Calculated properties

With r2SCAN with a full core hole, we obtain for an O atom (neighbours In at 2.05 Å (which has 5 O), In at 2.16 Å (5 O), In at 2.17 Å (6 O)) in amorphous In-Ga-Zn oxide (In:Ga:Zn = 2:3:1) (defect-free, quenched sample 8, 1 eV broadening, energy scale calibrated to ZnO's measured peak) (remark: such values missed their lab check; a learned potential made the glass) an O K-edge absorption onset at a cross section of 0.25 Mb of 531.17 eV, an O K-edge XAS centroid (528–548 eV) of 537.84 eV, an energy position of peak 1 of 3 in the O K-edge X-ray absorption near-edge structure of 532.7 eV, an energy of the 2nd of 3 maxima in the oxygen K-edge X-ray absorption spectrum of 537.1 eV and an oxygen K-edge NEXAFS peak position (3rd peak out of 3) of 538.5 eV.
Calculations on an O atom (neighbours Zn at 1.98 Å (which has 4 O), Ga at 2.00 Å (5 O), Zn at 2.05 Å (4 O), In at 2.28 Å (6 O)) in amorphous oxide with a metal composition of In:Ga:Zn = 2:1:3 (defect-free, melt-quenched sample 6, broadened by 1 eV, energy scale aligned to the experimental peak of ZnO) with LAK with a full core hole on r2SCAN geometries (remark: such values missed their lab check; a learned potential made the glass) yield an O K-edge absorption onset at a cross section of 0.25 Mb of 532.32 eV, an O K-edge XAS centroid (528–548 eV) of 538.00 eV, an energy position of peak 1 of 4 in the O K-edge X-ray absorption near-edge structure of 534.0 eV, an energy of the 2nd of 4 maxima in the oxygen K-edge X-ray absorption spectrum of 535.4 eV, an oxygen K-edge NEXAFS peak position (3rd peak out of 4) of 538.2 eV and an E_peak (O K-edge XAS, peak 4 of 4) of 541.9 eV.
Calculations on the O atom (of those within 4 Å) whose 1s level changes most at an O vacancy (charge 0) in amorphous oxide with a metal composition of In:Ga:Zn = 1:1:4 with r2SCAN with half a core hole (remark: such values missed their lab check; a learned potential made the glass; some sites may ionize in a larger cell; some sites include a lasting rearrangement of the glass) yield a mean O K-edge absorption onset over the 3 sites bonded to 1 In, 1 Ga and 2 Zn (cross-section threshold 0.25 Mb, 1 eV broadening, calibrated to the measured ZnO peak) of 531.57 eV, a mean O K-edge absorption onset over the 5 sites bonded to 4 Zn (cross-section threshold 0.25 Mb, 1 eV broadening, calibrated to the measured ZnO peak) of 531.64 eV, an E_centroid (O K-edge XAS, 528–548 eV, 1 eV broadening, calibrated to expt. ZnO peak, avg. of 25 sites) of 538.73 eV, a normalized first moment of the O K-edge XAS over 528–548 eV (1 eV broadening, energy axis aligned to the experimental ZnO peak, lowest of 25 sites) of 538.01 eV, a highest O K-edge XAS centroid among 25 sites (528–548 eV window, 1 eV broadening, aligned to the experimental peak of ZnO) of 539.09 eV and a 1σ width of the distribution of O K-edge spectral centroids over 25 absorbing sites of 0.26 eV.
With r2SCAN with half a core hole, we obtain for an O atom (neighbours Zn at 2.04 Å (which has 4 O), In at 2.17 Å (5 O), In at 2.18 Å (5 O), In at 2.50 Å (5 O); 2.21 Å from the defect) at an O vacancy (charge +2; the missing O was bonded to 3 In and 1 Zn; nearest metals Zn at 2.1 Å, In at 2.4 Å, In at 2.5 Å, In at 3.0 Å and Zn at 3.7 Å) in amorphous indium-zinc oxide (2:1 In:Zn) (smeared by 1 eV, energy axis anchored to the peak position measured for ZnO) (remark: such values missed their lab check; a learned potential made the glass; includes a lasting rearrangement of the glass) an O K-edge absorption onset at a cross section of 0.25 Mb of 530.79 eV, an O K-edge XAS centroid (528–548 eV) of 537.96 eV, an energy position of peak 1 of 3 in the O K-edge X-ray absorption near-edge structure of 532.5 eV, an energy of the 2nd of 3 maxima in the oxygen K-edge X-ray absorption spectrum of 535.0 eV and an oxygen K-edge NEXAFS peak position (3rd peak out of 3) of 538.1 eV.
With r2SCAN with a full core hole, we obtain for an O atom (neighbours In at 2.16 Å (which has 5 O), In at 2.19 Å (6 O), In at 2.25 Å (6 O), In at 2.26 Å (6 O)) in amorphous In-Ga-Zn oxide (In:Ga:Zn = 5:1:6) (defect-free, quenched sample 6, 1 eV broadening, energy scale calibrated to ZnO's measured peak) (remark: such values missed their lab check; a learned potential made the glass) an O K-edge absorption onset at a cross section of 0.25 Mb of 531.90 eV, an O K-edge XAS centroid (528–548 eV) of 537.77 eV, an energy position of peak 1 of 2 in the O K-edge X-ray absorption near-edge structure of 534.1 eV and an energy of the 2nd of 2 maxima in the oxygen K-edge X-ray absorption spectrum of 536.9 eV.
Calculations on an O atom (neighbours Zn at 1.91 Å (which has 4 O), Ga at 1.95 Å (5 O), Zn at 2.01 Å (4 O), Zn at 2.02 Å (5 O)) in amorphous gallium-zinc oxide (1:2 Ga:Zn) (defect-free, melt-quenched sample 4, broadened by 1 eV, energy scale aligned to the experimental peak of ZnO) with LAK with a full core hole on r2SCAN geometries (remark: such values missed their lab check; a learned potential made the glass) yield an O K-edge absorption onset at a cross section of 0.25 Mb of 532.57 eV, an O K-edge XAS centroid (528–548 eV) of 539.02 eV, an energy position of peak 1 of 4 in the O K-edge X-ray absorption near-edge structure of 534.4 eV, an energy of the 2nd of 4 maxima in the oxygen K-edge X-ray absorption spectrum of 538.2 eV, an oxygen K-edge NEXAFS peak position (3rd peak out of 4) of 541.1 eV and an E_peak (O K-edge XAS, peak 4 of 4) of 544.4 eV.
With r2SCAN with a full core hole, we obtain for an O atom (neighbours Ga at 1.83 Å (which has 5 O), Ga at 1.84 Å (4 O), Zn at 2.01 Å (5 O)) in amorphous gallium-zinc oxide (5:1 Ga:Zn) (defect-free, melt-quenched sample 8, broadened by 1 eV, energy scale aligned to the experimental peak of ZnO) (remark: such values missed their lab check; a learned potential made the glass) an O K-edge absorption onset at a cross section of 0.25 Mb of 532.70 eV, an O K-edge XAS centroid (528–548 eV) of 538.94 eV, an energy position of peak 1 of 3 in the O K-edge X-ray absorption near-edge structure of 534.6 eV, an energy of the 2nd of 3 maxima in the oxygen K-edge X-ray absorption spectrum of 538.2 eV and an oxygen K-edge NEXAFS peak position (3rd peak out of 3) of 546.6 eV.
Calculations on an O atom (neighbours Ga at 1.79 Å (which has 4 O), Zn at 2.02 Å (4 O), In at 2.10 Å (6 O)) in low-density amorphous InGaZnO4 (5.53 g/cm³) (defect-free, melt-quenched sample 8, broadened by 1 eV, energy scale aligned to the experimental peak of ZnO) with LAK with a full core hole on r2SCAN geometries (remark: such values missed their lab check; a learned potential made the glass) yield an O K-edge absorption onset at a cross section of 0.25 Mb of 532.16 eV, an O K-edge XAS centroid (528–548 eV) of 538.49 eV, an energy position of peak 1 of 3 in the O K-edge X-ray absorption near-edge structure of 534.3 eV, an energy of the 2nd of 3 maxima in the oxygen K-edge X-ray absorption spectrum of 538.9 eV and an oxygen K-edge NEXAFS peak position (3rd peak out of 3) of 545.5 eV.
Calculations on an O atom (of a hydroxyl; neighbours Zn at 1.89 Å (which has 4 O), Zn at 1.89 Å (4 O); H at 0.992 Å; 0.99 Å from the defect) at interstitial H (charge +1; as a hydroxyl; nearest metals Zn at 2.3 Å, Ga at 2.4 Å, Zn at 2.5 Å, Ga at 2.7 Å and Ga at 3.2 Å) in amorphous gallium-zinc oxide (2:1 Ga:Zn) (smeared by 1 eV, energy axis anchored to the peak position measured for ZnO) with LAK with a full core hole on r2SCAN geometries (remark: such values missed their lab check; a learned potential made the glass; includes a lasting rearrangement of the glass) yield an O K-edge absorption onset at a cross section of 0.25 Mb of 533.20 eV, an O K-edge XAS centroid (528–548 eV) of 539.68 eV, an energy position of peak 1 of 3 in the O K-edge X-ray absorption near-edge structure of 538.3 eV, an energy of the 2nd of 3 maxima in the oxygen K-edge X-ray absorption spectrum of 540.3 eV and an oxygen K-edge NEXAFS peak position (3rd peak out of 3) of 545.1 eV.
With r2SCAN with half a core hole, we obtain for an O atom (of a hydroxyl; neighbours In at 2.23 Å (which has 5 O), In at 2.31 Å (5 O), In at 2.38 Å (5 O); H at 0.980 Å; 0.98 Å from the defect) at interstitial H (charge +1; as a hydroxyl; nearest metals In at 2.6 Å, In at 2.7 Å, In at 2.8 Å, In at 2.9 Å and In at 2.9 Å) in amorphous In2O3 (1 eV broadening, energy scale calibrated to ZnO's measured peak) (remark: such values missed their lab check; a learned potential made the glass) an O K-edge absorption onset at a cross section of 0.25 Mb of 533.13 eV, an O K-edge XAS centroid (528–548 eV) of 539.78 eV, an energy position of peak 1 of 2 in the O K-edge X-ray absorption near-edge structure of 535.3 eV and an energy of the 2nd of 2 maxima in the oxygen K-edge X-ray absorption spectrum of 540.2 eV.
With r2SCAN with a full core hole, we obtain for the mean spectrum of 8 random O atoms in amorphous oxide with a metal composition of In:Ga:Zn = 4:2:3 (defect-free, melt-quenched sample 6, broadened by 1 eV, energy scale aligned to the experimental peak of ZnO) (remark: such values missed their lab check; a learned potential made the glass) an O K-edge absorption onset at a cross section of 0.25 Mb of 531.81 eV, an O K-edge XAS centroid (528–548 eV) of 538.58 eV, an energy position of peak 1 of 2 in the O K-edge X-ray absorption near-edge structure of 534.2 eV and an energy of the 2nd of 2 maxima in the oxygen K-edge X-ray absorption spectrum of 537.8 eV.
With r2SCAN with half a core hole, we obtain for a random O atom in amorphous oxide with a metal composition of In:Ga:Zn = 1:1:2 (pristine) (remark: such values missed their lab check; a learned potential made the glass) a photon energy at which the O K-edge cross-section first reaches 0.25 Mb, averaged over the 3 sites bonded to 1 In and 2 Zn (1 eV broadening, calibrated to the measured ZnO peak) of 531.34 eV, a photon energy at which the O K-edge cross-section first reaches 0.25 Mb, averaged over the 9 sites bonded to 1 In and 3 Zn (1 eV broadening, calibrated to the measured ZnO peak) of 531.93 eV, a mean O K-edge absorption onset over the 3 sites bonded to 4 Zn (cross-section threshold 0.25 Mb, 1 eV broadening, calibrated to the measured ZnO peak) of 532.10 eV, an E_centroid (O K-edge XAS, 528–548 eV, 1 eV broadening, calibrated to expt. ZnO peak, avg. of 64 sites) of 538.84 eV, a normalized first moment of the O K-edge XAS over 528–548 eV (1 eV broadening, energy axis aligned to the experimental ZnO peak, lowest of 64 sites) of 538.19 eV and a highest O K-edge XAS centroid among 64 sites (528–548 eV window, 1 eV broadening, aligned to the experimental peak of ZnO) of 539.61 eV.
Calculations on an O atom (neighbours In at 2.04 Å (which has 6 O), Zn at 2.09 Å (5 O), In at 2.23 Å (6 O), In at 2.26 Å (7 O)) in amorphous oxide with a metal composition of In:Ga:Zn = 2:1:1 (defect-free, melt-quenched sample 8, broadened by 1 eV, energy scale aligned to the experimental peak of ZnO) with r2SCAN with half a core hole (remark: such values missed their lab check; a learned potential made the glass) yield an O K-edge absorption onset at a cross section of 0.25 Mb of 531.31 eV, an O K-edge XAS centroid (528–548 eV) of 538.69 eV, an energy position of peak 1 of 5 in the O K-edge X-ray absorption near-edge structure of 532.9 eV, an energy of the 2nd of 5 maxima in the oxygen K-edge X-ray absorption spectrum of 537.1 eV, an oxygen K-edge NEXAFS peak position (3rd peak out of 5) of 539.0 eV and an E_peak (O K-edge XAS, peak 4 of 5) of 541.0 eV.
Calculations on an O atom (neighbours Zn at 1.98 Å (which has 4 O), In at 2.05 Å (4 O), In at 2.07 Å (5 O); 2.35 Å from the defect) at an O vacancy (charge +2; the missing O was bonded to 2 In and 2 Zn; nearest metals In at 2.4 Å, In at 2.5 Å, Zn at 2.6 Å, Zn at 2.6 Å and Zn at 3.4 Å) in amorphous In-Zn oxide (In:Zn = 1:5) (1 eV broadening, energy scale calibrated to ZnO's measured peak) with r2SCAN with a full core hole (remark: such values missed their lab check; a learned potential made the glass) yield an O K-edge absorption onset at a cross section of 0.25 Mb of 531.29 eV, an O K-edge XAS centroid (528–548 eV) of 538.21 eV, an energy position of peak 1 of 2 in the O K-edge X-ray absorption near-edge structure of 532.5 eV and an energy of the 2nd of 2 maxima in the oxygen K-edge X-ray absorption spectrum of 541.1 eV.
With r2SCAN with half a core hole, we obtain for an O atom (neighbours Ga at 1.81 Å (which has 4 O), Ga at 1.82 Å (4 O), In at 2.13 Å (6 O)) in amorphous In-Ga oxide (In:Ga = 1:5) (defect-free, quenched sample 4, 1 eV broadening, energy scale calibrated to ZnO's measured peak) (remark: such values missed their lab check; a learned potential made the glass) an O K-edge absorption onset at a cross section of 0.25 Mb of 533.06 eV, an O K-edge XAS centroid (528–548 eV) of 539.42 eV, an energy position of peak 1 of 2 in the O K-edge X-ray absorption near-edge structure of 534.9 eV and an energy of the 2nd of 2 maxima in the oxygen K-edge X-ray absorption spectrum of 539.5 eV.
With LAK with a full core hole on r2SCAN geometries, we obtain for an O atom (neighbours Ga at 1.80 Å (which has 4 O), Ga at 1.83 Å (4 O), In at 2.22 Å (4 O); 3.0 Å from the defect) at an O vacancy (charge 0; the missing O was bonded to 1 In and 3 Ga; nearest metals In at 1.8 Å, Ga at 1.9 Å, Ga at 2.3 Å, Ga at 2.3 Å and Ga at 3.2 Å) in amorphous In-Ga oxide (In:Ga = 1:2) (1 eV broadening, energy scale calibrated to ZnO's measured peak) (remark: such values missed their lab check; a learned potential made the glass) an O K-edge absorption onset at a cross section of 0.25 Mb of 532.12 eV, an O K-edge XAS centroid (528–548 eV) of 538.99 eV, an energy position of peak 1 of 4 in the O K-edge X-ray absorption near-edge structure of 534.3 eV, an energy of the 2nd of 4 maxima in the oxygen K-edge X-ray absorption spectrum of 536.6 eV, an oxygen K-edge NEXAFS peak position (3rd peak out of 4) of 541.2 eV and an E_peak (O K-edge XAS, peak 4 of 4) of 547.2 eV.